{"formula": "Cu2MoSe4", "sg": "I-42m", "xc": "r2SCAN meta-GGA", "average voltage vs. Li down to 0.05 V [V]": 1.58, "specific capacity for lithium down to 0.05 V [mAh/g]": 448, "volume change on Li uptake down to 0.05 V [%]": 58}
{"formula": "NiCoS4", "sg": "P21/c", "xc": "r2SCAN meta-GGA", "average voltage vs. Li down to 0.05 V [V]": 1.94, "specific capacity for lithium down to 0.05 V [mAh/g]": 872, "volume change on Li uptake down to 0.05 V [%]": 132}